First-principles data

Task: estimate the BEEF-vdW result for Pd3Tl2SeS (R3m).
Answer: calculated energy band gap 0.00 eV